## clean W(100), one impact of a neutral 15 eV He atom, incident along the normal, on a line that passes 1.87 Å from W at the top and 1.94 Å from W at the top, slab at 0 K, depths below the host's highest atom, negative above it
r²SCAN molecular dynamics results
remark: one trajectory, not a mean
kinetic energy of the target slab 79.4 fs into the simulation: 0.38 eV

## clean Ru(0001), one impact of a neutral 25 eV F atom, incident along the normal, aimed at a point 0.1 Å from the highest Ru atom, on a line that passes 0.10 Å from Ru at the top and 1.48 Å from Ru 2.0 Å below the top, slab at 0 K, depths below the host's highest atom, negative above it
r²SCAN molecular dynamics results
remark: one trajectory, not a mean
kinetic energy of the target slab 25.4 fs into the simulation: 9.58 eV
kinetic energy of the target slab 66 fs into the simulation: 4.77 eV
kinetic energy of the target slab 107.6 fs into the simulation: 3.57 eV

## (0001)-oriented graphite, one impact of a neutral 14 eV Ar atom, incident at 45° from the normal, on a line that passes 1.42 Å from C at the top and 0.43 Å from C at the top, slab at 0 K, depths below the host's highest atom, negative above it
r²SCAN molecular dynamics results
remark: one trajectory, not a mean
kinetic energy of the target slab 47.4 fs into the simulation: 3.39 eV
kinetic energy of the target slab 59.7 fs into the simulation: 3.32 eV
kinetic energy of the target slab 71.8 fs into the simulation: 3.58 eV
kinetic energy of the target slab 83.9 fs into the simulation: 3.71 eV
kinetic energy of the target slab 107.9 fs into the simulation: 2.80 eV
kinetic energy of the target slab 119.9 fs into the simulation: 2.93 eV

## clean Pt(111), one impact of a neutral 6.8 eV Xe atom, incident at 30° from the normal, on a line that passes 1.38 Å from Pt at the top and 1.86 Å from Pt at the top, slab at 0 K, depths below the host's highest atom, negative above it
r²SCAN molecular dynamics results
remark: one trajectory, not a mean
kinetic energy of the target slab 122.8 fs into the simulation: 1.93 eV
kinetic energy of the target slab 152.8 fs into the simulation: 1.40 eV
kinetic energy of the target slab 211.7 fs into the simulation: 1.16 eV
kinetic energy of the target slab 240.4 fs into the simulation: 1.22 eV
kinetic energy of the target slab 269.2 fs into the simulation: 1.23 eV
kinetic energy of the target slab 327 fs into the simulation: 1.72 eV

## F-terminated Si(100)-(2×1) (one F per dimer atom), one impact of a neutral 25 eV Ar atom, incident along the normal, on a line that passes 1.28 Å from F 1.5 Å above the top and 1.26 Å from Si at the top, slab at 0 K, depths below the host's highest atom, negative above it
r²SCAN molecular dynamics results
remark: one trajectory, not a mean
kinetic energy of the target slab 245 fs into the simulation: 6.53 eV
kinetic energy of the target slab 410.5 fs into the simulation: 6.86 eV